| Crystal | Symmetry | System | Method | Remark | Result |
|---|---|---|---|---|---|
| Ga$_3$PAs$_2$(100) surface | C2 | slab thickness = 17.8 Å | LDA | - | ionization potential 5.2 eV |
| In$_2$Te$_5$(II) | - | atomically thin sheet, 2-layer stack | rVV10 | - | cleavage energy 0.4 J/m² |
| Bi$_2$AsTe(10$\bar{1}$0) surface | R$\bar{3}$m | slab thickness = 7.8 Å | HISS | doubtful: it includes the strain energy of another functional's geometry | surface energy 0.3 J/m² |
| CoSI | C2/m | atomically thin sheet, 2-layer stack | HSE06 | - | calculated band gap 1.5 eV |